Computed values

rev-vdW-DF2 run on the transition state for diffusion of O into the Cu(100) surface, 1.7 O atoms/nm², between its most stable site on the surface and that up to 2.15 Å deep finished: lower of the two O vibrational frequencies perpendicular to the path (host atoms fixed) = 386 cm^-1, frozen-host vibration frequency of the oxygen atom for the harder of its two modes transverse to the path = 399 cm^-1
rev-vdW-DF2 run on transition state for diffusion of O into the Si-terminated C54-TiSi2(111) surface, axes a < b < c, 1.5 O atoms/nm², between its most stable site up to 2.15 Å deep and that 2.15 to 4.3 Å deep (remark: the clean surface is partly reconstructed) finished: lower of the two O vibrational frequencies perpendicular to the path (host atoms fixed) = 317 cm^-1, frozen-host vibration frequency of the oxygen atom for the harder of its two modes transverse to the path = 534 cm^-1
rev-vdW-DF2 run on subsurface interstitial O under the ferromagnetic Ni(111) surface, 2.1 × 10¹⁴ O atoms/cm², most stable position down to a depth of 2.15 Å finished: O vib. freq. (fixed host, min. of 3 modes) = 333 cm^-1, middle of the three vibrational frequencies of O (host atoms fixed) = 458 cm^-1, O vib. freq. (fixed host, max. of 3 modes) = 459 cm^-1